Relaxed structures from a DFT study of these cases:
- W on Ga's site with added H near the interface of amorphous Al2O3 on amorphous InGaZnO4
- W on Ga's site near the interface of amorphous Al2O3 on amorphous InGaZnO4

They can include metastable forms and reference structures, such as a clean host or a free molecule. Learned potentials proposed many of the starting structures, and made any amorphous part.

A periodic cell (Al52Ga20In20O158Zn20), relaxed in r2SCAN:
270
Lattice="11 0 0 0 11 0 0 0 25.6374" pbc="T T T"
Ga 8.261 3.64 0.085
O 0.409 10.031 0.241
O 7.621 9.507 0.314
In 2.416 3.771 0.479
O 9.31 5.102 0.644
O 5.683 7.118 0.574
Zn 3.571 0.525 0.716
Zn 7.232 0.397 1.003
Ga 5.688 5.183 1.014
In 3.604 7.496 1.001
O 5.741 3.186 1.242
In 0.074 6.22 1.201
O 1.494 7.788 1.158
In 9.486 9.172 1.187
O 3.795 5.298 1.316
Zn 10.627 3.056 1.522
O 0.074 1.162 1.587
O 8.731 2.724 1.614
O 3.345 9.758 1.576
O 3.042 2.102 1.782
Zn 1.424 9.696 1.976
O 0.877 4.378 2.193
O 5.778 0.418 2.345
O 9.306 7.312 2.304
Zn 8.446 5.509 2.392
O 8.688 10.86 2.447
O 6.503 5.561 2.741
Ga 5.563 2.27 2.881
Ga 10.456 0.351 3.112
O 4.233 7.423 3.086
O 10.734 9.385 3.084
Zn 4.128 5.096 3.233
In 4.457 9.769 3.287
Ga 2.483 1.622 3.447
Zn 8.641 2.773 3.546
O 0.655 6.697 3.527
O 1.369 0.138 3.631
O 9.221 4.542 3.914
Ga 10.135 7.767 3.945
O 7.008 2.045 4.017
O 4.485 3.373 3.98
Ga 1.016 4.868 3.975
Zn 2.462 7.316 3.984
In 6.33 7.157 4.123
O 3.907 0.597 4.243
O 6.209 9.202 4.195
In 7.395 10.956 4.153
O 1.707 2.968 4.463
O 10.019 1.507 4.553
O 2.743 5.458 4.648
O 8.441 7.124 4.969
O 2.962 8.887 4.989
Zn 1.214 9.767 5.008
O 8.776 10.093 5.632
Zn 0.179 2.883 5.689
O 0.176 4.943 5.691
O 10.925 8.275 5.666
In 3.29 3.746 5.788
Ga 4.691 0.577 5.867
In 8.986 5.146 5.853
O 6.477 0.534 6.038
O 5.364 6.737 5.984
In 9.816 0.582 6.551
O 3.828 1.913 6.708
Zn 0.531 6.584 6.653
In 3.991 8.118 6.696
In 8.941 8.316 6.754
O 0.881 10.78 6.787
O 9.755 2.647 7.095
O 4.36 10.191 7.121
O 1.481 2.944 7.224
O 7.584 4.538 7.34
Zn 5.828 5.44 7.356
Zn 2.134 1.151 7.451
O 9.661 6.407 7.503
O 1.906 7.662 7.534
O 4.279 4.309 7.561
In 6.742 10.664 7.846
O 7.243 8.652 7.934
Ga 0.936 9.267 7.891
O 8.629 0.458 8.334
Ga 4.429 2.651 8.43
In 8.05 2.652 8.387
O 10.25 8.98 8.542
O 6.119 1.882 8.606
In 0.206 3.207 8.839
Zn 8.479 5.597 8.915
O 4.321 8.239 8.867
Ga 3.986 10.155 9.001
O 3.37 1.045 9.091
O 6.086 5.95 9.3
O 2.091 9.698 9.313
O 0.168 1.167 9.48
Zn 2.381 7.553 9.518
O 9.333 3.906 9.606
In 6.342 8.057 9.704
O 5.735 10.355 9.77
O 1.669 3.994 10.057
Ga 10.056 7.922 10.08
Zn 1.79 0.405 10.205
O 4.466 3.424 10.241
O 8.39 7.071 10.25
In 9.546 0.224 10.342
Ga 4.816 5.242 10.436
O 0.59 6.983 10.39
Zn 6.107 1.28 10.512
O 8.023 1.658 10.6
O 3.337 6.415 10.723
Ga 2.855 3.053 11.168
O 9.824 9.379 11.264
In 1.216 5.382 11.645
O 2.238 1.425 11.725
In 9.144 3.002 11.697
O 3.391 9.342 11.851
Zn 7.617 6.346 11.997
Ga 4.248 7.501 12.002
O 5.913 8.475 11.95
O 5.497 5.916 12.073
O 5.247 1.214 12.206
O 10.941 3.706 12.269
Zn 4.994 10.328 12.37
O 10.134 1.011 12.485
O 2.877 4.27 12.52
O 8.101 4.599 12.453
Ga 0.924 1.237 12.988
Ga 9.827 8.959 13.065
O 8.318 7.803 13.22
Ga 2.284 9.098 13.329
O 0.545 8.259 13.428
Zn 4.368 4.888 13.484
O 3.262 7.318 13.512
Ga 5.952 1.998 13.677
O 7.816 2.171 13.734
O 0.586 5.608 13.663
Ga 6.694 8.447 13.791
O 1.498 10.734 13.896
O 5.88 3.797 14.023
Al 0.04 3.993 14.08
Al 7.732 4.069 14.089
O 6.235 10.199 14.064
O 0.88 2.442 14.325
O 9.514 9.985 14.547
Al 0.632 6.978 14.675
In 9.308 1.093 14.786
O 9.41 3.796 14.854
O 7.448 5.596 15.046
O 3.088 9.219 15.099
O 5.727 7.617 15.226
Al 3.641 7.5 15.338
O 5.323 1.447 15.371
O 4.132 5.687 15.365
O 10.18 7.241 15.614
O 1.972 6.765 15.748
Al 1.919 10.422 15.66
Al 6.176 10.925 15.682
O 3.055 3.385 15.807
Al 5.827 5.703 15.866
O 0.655 4.249 16.041
Al 9.81 8.994 16.015
Al 1.377 2.499 16.078
Al 2.437 5.035 16.087
Al 8.616 6.495 16.086
O 7.828 0.291 16.221
O 2.22 0.984 16.308
O 8.171 8.279 16.33
Al 4.583 2.752 16.414
O 0.433 9.662 16.394
O 10.508 1.867 16.461
Al 9.799 3.562 16.688
O 5.74 4.1 16.797
O 5.509 9.751 16.8
Al 6.511 8.239 16.948
O 8.064 2.776 17.236
O 8.914 5.126 17.196
O 3.959 7.654 17.293
O 6.674 6.41 17.369
Al 7.284 4.283 17.651
O 2.701 10.137 17.685
Al 7.896 1.122 17.791
O 4.265 1.907 17.917
O 2.506 5.2 17.854
Al 4.173 9.303 17.865
O 1.516 2.578 18.06
Al 0.961 9.568 18.12
Al 2.604 1.028 18.157
Al 2.738 6.862 18.35
O 10.294 3.5 18.526
O 1.366 7.919 18.567
O 10.202 9.088 18.642
O 6.474 0.515 18.653
Al 10.881 1.79 18.704
Al 1.167 4.294 18.686
O 6.773 8.507 18.715
O 0.871 0.215 18.848
O 9.323 0.806 18.776
O 0.114 5.719 18.946
Al 7.215 6.793 19.158
Al 9.454 5.031 19.281
O 8.946 6.814 19.342
Al 10.7 7.422 19.327
O 7.48 4.703 19.352
Al 5.076 1.473 19.467
O 4.561 9.318 19.63
Al 9.484 10.307 19.707
Al 6.388 9.948 19.82
O 3.33 0.825 19.89
O 3.484 6.726 19.947
O 5.956 6.37 20.33
O 5.921 2.785 20.425
O 1.915 4.231 20.352
O 0.462 1.937 20.486
O 7.995 10.175 20.543
Al 0.995 0.21 20.756
Al 6.11 4.606 20.79
Al 4.865 7.746 20.75
O 2.036 9.728 20.832
O 5.551 0.314 20.888
O 9.734 4.724 21.039
Al 3.742 10.391 21.002
Al 2.969 5.473 21.073
O 0.088 7.452 21.055
O 10.448 10.414 21.127
O 6.237 8.751 21.449
Al 1.333 3.013 21.527
O 4.387 4.568 21.647
Al 6.5 1.625 21.784
Al 1.658 8.176 21.805
Al 0.101 5.77 21.906
O 3.661 8.331 21.986
O 8.194 2.2 22.092
O 1.89 6.332 22.154
Al 7.619 9.578 22.17
Al 8.747 3.938 22.274
O 7.178 4.809 22.283
O 2.747 2.445 22.472
O 1.061 0.46 22.559
O 0.556 4.061 22.66
O 3.892 10.908 22.805
Al 10.634 10.243 22.907
O 7.037 0.098 23.044
Al 4.152 3.384 22.956
O 9.091 9.038 23.011
O 5.597 2.382 23.133
Al 2.52 0.887 23.342
O 0.799 8.878 23.294
O 10.07 5.956 23.357
O 5.077 6.457 23.481
Al 4.215 7.937 23.609
Al 8.558 1.532 23.749
Al 6.619 5.766 23.697
Al 5.383 10.817 23.812
Al 9.374 7.471 23.888
O 9.235 3.458 23.982
O 9.972 0.519 24.134
O 7.649 7.135 24.241
O 5.459 9.1 24.247
Al 10.944 4.269 24.306
O 4.029 3.464 24.722
O 2.886 8.1 24.725
O 2.148 0.785 25.013
O 7.457 1.909 25.117
Al 5.633 2.554 25.103
O 6.668 4.581 25.07
Al 1.103 8.501 25.056
O 5.129 0.801 25.233
O 1.114 5.255 25.243
O 0.449 2.778 25.287
O 10.345 7.795 25.324
Al 6.647 8.236 25.264
Al 0.396 0.885 25.472
